r2SCAN+rVV10 run on P21/c monoclinic phase of HfO₂ with Eu dopants at 18.8% of cation sites and charge-neutralizing O vacancies at 4.69% of sites, 0 GPa, Hf₂₆Eu₆O₆₁ quasirandom supercell, single configuration finished: average Bader charge of Eu = 2.20 e, average Bader charge of Hf = 2.71 e, average Bader charge of O = -1.37 e